Simulation summary

parallel bilayer of MoSi2N4 midway between AbBcBbA BcCaCcB and AbBcBbA CaAbAaC stacking, registry given bottom first, anions in caps, symmetric dual-gate FET doping, electronic T = 300 K, frozen ions by LDA (remark: not checked against measurements) → electronic free energy relative to AbBcBbA BcCaCcB stacking with 3×10¹³ electrons per cm² 9.74 meV per unit cell